Calculated properties

PET-OMat-S (machine-learned potential) predicts that cubic MgZrRuRh (No. 216) has a lowest optical phonon frequency at Γ (imaginary shown as negative) of 154.8 cm-1. r2SCAN meta-GGA predicts that orthorhombic Ga3AlPBi3 (No. 25) (at the lattice parameters of Ga3AlPSb3) has a lowest optical phonon frequency at Γ (imaginary shown as negative) of 22.93 cm-1. HSE06+D3(BJ) predicts that YBiO2I2 (P4mm) (+2% biaxial strain in the (001) plane) has a lowest optical phonon frequency at Γ (imaginary shown as negative) of 45.26 cm-1. r2SCAN meta-GGA gives InAl2N3 (P-3m1) (+3% uniaxial strain along [1-100]) a lowest optical phonon frequency at Γ (imaginary shown as negative) of 152.1 cm-1, a directionally averaged lattice thermal conductivity κL at 300 K of 10.49 W/mK, a κL (⊥ c, 300 K) of 10.85 W/mK and an average lattice thermal conductivity of the isotopically pure crystal at 300 K of 10.49 W/mK.